aqueous [Cu(C6H15NO3)(H2O)]²⁺, trigonal bipyramidal, doublet, ligand bound by 3 alcohol OH and 1 amine N, protonated at coordinated alcohol O ×3; ligand, in any protonation state: triethanolamine
functional: ωB97M-V/SMD//B3LYP-D4 with no outer waters
remark: a structure keeps a stray imaginary mode
Cu charge in Knizia's intrinsic atomic orbital scheme: 1.39 e
intrinsic atomic orbital charge on the triethanolamine ligand: 0.50 e
aqua ligand charge (IAO): 0.12 e
maximum hydrogen IAO charge: 0.448 e
spin density condensed to the copper atom: 0.72